Calculated properties

crystal	symmetry	theory	remark	result
monoclinic Zr2Ti2Co2In5	P2/m	r2SCAN meta-GGA	metallic, and in good metals electrons carry most of the heat	bulk over shear modulus 1.62; longitudinal sound speed 4.88 km/s; transverse sound speed 2.84 km/s; mean sound speed 3.15 km/s; Debye temperature 350 K; minimum lattice thermal conductivity 0.82 W/(m K)
Cs2Np2O7	C2/m	r2SCAN+U	-	formation energy -2.77 eV/atom
monoclinic K2ZrBr4Cl2	C2/m	r2SCAN+rVV10	-	mean Bader charge (K) 0.88 e; mean Bader charge (Zr) 2.34 e; mean Bader charge (Br) -0.67 e; mean Bader charge (Cl) -0.71 e
orthorhombic Ti5P3	Pnma	r2SCAN meta-GGA	-	states at the Fermi level 0.56 per eV per atom
monoclinic GdScBr6	C2	HSE06 hybrid DFT	-	calculated least direct gap 4.25 eV
orthorhombic WNiPt	Imm2	r2SCAN meta-GGA	-	permittivity at 633 nm (ε1) 7.5; permittivity at 633 nm (ε2) 32
Gd2TiO5	Pnma	r2SCAN meta-GGA	-	shear modulus 63.2 GPa; Young's modulus 164 GPa; Poisson ratio 0.30; density 6.85 g/cm³; hydrostatic bulk modulus 133 GPa; universal anisotropy index 0.23
orthorhombic KLa2CuS4	Cmcm	HSE06 hybrid DFT	-	calculated least direct gap 2.05 eV; calculated band gap with spin-orbit coupling 1.99 eV
tetragonal La2Rh4ZnAs3	P-4m2	r2SCAN meta-GGA	-	electrons per atom (filled shells, Zn 3d) 9.9; band centre from the Fermi level (filled shells, Zn 3d) -7.62 eV; electrons per atom (filled shells, As 4s) 1.5; band centre from the Fermi level (filled shells, As 4s) -12.03 eV; electrons per atom (filled shells, As 4p) 3.5; band centre from the Fermi level (filled shells, As 4p) -4.31 eV
monoclinic MgIn2Te2Se2	C2	r2SCAN+rVV10	-	shear modulus 15.0 GPa; Young's modulus 38.6 GPa; Poisson ratio 0.29; density 4.98 g/cm³; hydrostatic bulk modulus 29.6 GPa; universal anisotropy index 1.3
tetragonal Ti2Ni5Cu	I4/mmm	r2SCAN meta-GGA	-	nearest neighbours (Ni–Cu) 2.53 Å; nearest neighbours (Ni–Ni) 2.53 Å; nearest neighbours (Ti–Ni) 2.53 Å
orthorhombic ScPd3Ga	Cmcm	r2SCAN meta-GGA	elastically unstable	elastic constant (C11) 213 GPa; elastic constant (C12) 130 GPa; elastic constant (C13) 78.3 GPa; elastic constant (C22) 186 GPa; elastic constant (C23) 136 GPa; elastic constant (C33) 213 GPa
rhombohedral Sr2CuO2I	R-3m	r2SCAN shifted to the HSE06 gap	-	refractive index at long wavelengths 1.90; electronic permittivity 3.61; refractive index at 589 nm 1.95; birefringence at long wavelengths 0.030; birefringence at 589 nm 0.043; Abbe number 23
MgZrRhZn	F-43m	r2SCAN meta-GGA	-	interband ε2 (0.5 eV) 59; interband ε2 (0.75 eV) 27; interband ε2 (1 eV) 25; interband ε2 (1.25 eV) 22; interband ε2 (1.5 eV) 15; interband ε2 (2 eV) 15
monoclinic C10H10Br4	P21/c	r2SCAN+rVV10	-	electron mass (along b) 0.36 m_e; electron mass (along c) 5.4 m_e; electron mass (normal to the bc plane) 18 m_e
MnPt2Te6	C2/m	r2SCAN+rVV10	-	mean Bader charge (Mn) 0.87 e; mean Bader charge (Pt) -0.42 e; mean Bader charge (Te) -0.01 e
monoclinic CrNbSe4	P2/m	r2SCAN+rVV10	-	field gradient Vzz (Cr) -2.64 ×10²¹ V/m²; field gradient's asymmetry (Cr) 0.66; quadrupole coupling size (Cr) 9.57 MHz; highest NQR line (Cr) 5.12 MHz; field gradient Vzz (Nb) -5.90 ×10²¹ V/m²; field gradient's asymmetry (Nb) 0.47
V2Rh3	Immm	r2SCAN meta-GGA	-	mean interband ε2 from 800 to 2500 nm 43
tetragonal YZr4Rh5	P4/mmm	r2SCAN meta-GGA	metallic, and in good metals electrons carry most of the heat	bulk over shear modulus 4.14; longitudinal sound speed 4.72 km/s; transverse sound speed 2.02 km/s; mean sound speed 2.28 km/s; Debye temperature 258 K; minimum lattice thermal conductivity 0.70 W/(m K)
orthorhombic HfAlSi	Cmcm	r2SCAN meta-GGA	-	field gradient Vzz (Hf) -7.49 ×10²¹ V/m²; field gradient's asymmetry (Hf) 0.61; quadrupole coupling size (Hf) 610 MHz; highest NQR line (Hf) 126 MHz; field gradient Vzz (Al) 0.07 ×10²¹ V/m²; field gradient's asymmetry (Al) 0.86
Pd12Pt6Sn	R-3	r2SCAN meta-GGA	-	mean Bader charge (Pd) 0.00 e; mean Bader charge (Pt) -0.16 e; mean Bader charge (Sn) 0.96 e
tetragonal Ce4PaS10	I4/m	r2SCAN meta-GGA	-	states at the Fermi level 0.70 per eV per atom
monoclinic ZnGe2Cl6	C2/c	r2SCAN+rVV10	-	quadrupole coupling size (Ge) 48.2 MHz; highest NQR line (Ge) 7.99 MHz
orthorhombic Y2CoIrSi4	Amm2	r2SCAN meta-GGA	-	plasma frequency 4.67 eV; rms Fermi velocity 5.95 ×10⁵ m/s; resistivity times mean free path 13.9 ×10⁻¹⁶ Ω m²; lowest plasma frequency 2.54 eV; highest plasma frequency 5.84 eV; resistivity times mean free path along best axis 9.09 ×10⁻¹⁶ Ω m²
orthorhombic C9H12N4S2	Fdd2	HSE06 hybrid DFT	-	calculated band gap 4.18 eV
monoclinic Bi2CuPdO6	P21/c	r2SCAN+U	-	nearest neighbours (Cu–O) 1.97 Å; nearest neighbours (Pd–O) 2.00 Å; nearest neighbours (Bi–O) 2.28 Å
monoclinic Li3Mg2UO6	C2/m	r2SCAN+U	-	magnetisation 0.094 T
tetragonal ScFeNiP2	I-4m2	r2SCAN meta-GGA	-	bulk modulus 160 GPa
orthorhombic TaNiB3	Cmcm	r2SCAN meta-GGA	-	states at Fermi level with spin-orbit coupling 0.39 per eV per atom; cohesive energy with spin-orbit coupling 6.65 eV/atom
monoclinic C4H10CuN12	P21/c	r2SCAN+rVV10 shifted to the HSE06 gap	-	refractive index at 589 nm (at 21° from c) 1.61; refractive index at 589 nm (along b) 1.85; refractive index at 589 nm (at 22° from a) 1.86
orthorhombic MgMnO(AsO4)	P212121	r2SCAN+U	-	gap slope with pressure 14.6 meV/GPa; calculated gap slope with log volume -0.81 eV; calculated least direct gap slope with log volume -0.81 eV; log moment slope with log volume 0.09; hydrostatic bulk modulus 55.7 GPa
orthorhombic Tl2US4	Pbam	HSE06 hybrid DFT	-	calculated band gap 1.32 eV